Computed values

Ca2Ni3O8 (space group C2/m, #12); r2SCAN+U+rVV10; V/N 11 Å^3/atom
spinel MnFe2O4 (space group Fd-3m), temperature: 300; r2SCAN+U (remark: without scattering by spins); phonon thermal conductivity κ_ph in the direction where it is highest, from the Boltzmann equation with r2SCAN+U at 300 K 17.52 W/mK; directionally averaged isotopically pure lattice thermal conductivity κ_lat at 300 K from the Boltzmann transport equation with r²SCAN+U 17.56 W/mK; a-axis lattice thermal conductivity κ_lat at 300 K (r2SCAN+U, phonon BTE) 17.52 W/mK; κ_lat,b (300 K, BTE, r²SCAN+U) 17.52 W/mK; phonon thermal conductivity in the c direction at 300 K from the BTE with r2SCAN+U force constants 17.52 W/mK